Simulation summary

compound & space group & system & theory & energy separation from the CBM up to the lowest empty d state in one-shot GW on r2SCAN [eV] \\
\hline
rhombohedral CuCrF$_{6}$ & R$\bar{3}$ & start: r²SCAN & spin-polarised G0W0 from r²SCAN & 0.00 \\
rhombohedral CrVO$_{3}$ & R$\bar{3}$ & start: r²SCAN & spin-polarised G0W0 from r²SCAN & 0.00 \\
orthorhombic K$_{2}$MnFeF$_{6}$ & Immm & start: r²SCAN & spin-polarised G0W0 from r²SCAN & 0.82 \\
ilmenite-type NiMnO3 & R-3 & start: r²SCAN & spin-polarised G0W0 from r²SCAN & 0.00 \\
tetragonal FeCr$_{2}$O$_{4}$ & - & start: r²SCAN & spin-polarised G0W0 from r²SCAN & 0.00 \\
rhombohedral TiVMo$_{2}$O$_{6}$ & R3 & start: r²SCAN & spin-polarised G0W0 from r²SCAN & 0.00 \\
MnCrO4 & Cmcm & - & spin-polarised G0W0 from r²SCAN & 0.00 \\
tetragonal SrCrO$_{2}$ & P4/mmm & start: r²SCAN & spin-polarised G0W0 from r²SCAN & 0.47 \\
orthorhombic CrO & Cmcm & start: r²SCAN & spin-polarised G0W0 from r²SCAN & 0.00 \\
tetragonal CrSbO$_{4}$ & I4$_{1}$md & start: r²SCAN & spin-polarised G0W0 from r²SCAN & 1.33 \\
cubic Cs$_{2}$KFeF$_{6}$ & Fm$\bar{3}$m & start: r²SCAN & spin-polarised G0W0 from r²SCAN & 0.00 \\
orthorhombic Sr$_{2}$FeO$_{3}$ & Immm & start: r²SCAN & spin-polarised G0W0 from r²SCAN & 1.07 \\